Computed values

With r²SCAN+D3(BJ), we obtain for PbMnBr4 (space group P2/m) a magnetization M of 0.83 μB/atom.
Calculations on the neutral H interstitial in Li2PdBr6 (space group P-31m) (27-site supercell, all Δμ = 0 relative to the elemental phases) with PET-OMat-S+D3(BJ) (machine-learned potential) yield a defect formation energy of 0.13 eV.
With HSE12s, we obtain for the (110) surface plane of Ag2BiSbSe4 (space group Imma) (14.3 Å thick film) an electron affinity χ of 3.77 eV.
With PBEsol+D3(BJ), we obtain for the (101) surface plane of K2SCl4Br2 (space group I4/m) (22.7 Å thick film) an electron affinity χ of 4.24 eV.
With BLYP, we obtain for W at the Ca position in CaY2Al9 (space group R-3m) (site fraction 1/4) a density of states N(E) averaged over approximately EF ± 0.4 eV of 0.496 states/eV per atom.
Calculations on a neutral S-on-C antisite (next to 6 Zr) in HfZrCS (space group P-3m1) (32-site supercell, all Δμ = 0 relative to the elemental phases) with rev-vdW-DF2 (remark: doubtful: it includes the strain energy of another functional's geometry) yield a defect formation energy of 0.01 eV.
Calculations on CaLaPTe (space group R3m) with HSE12 yield a calculated electronic band gap of 1.58 eV.
Calculations on CrMn2Co (space group P4/mmm) with PBEsol+SOC (remark: doubtful) yield a magnetization M of 1.21 μB/atom.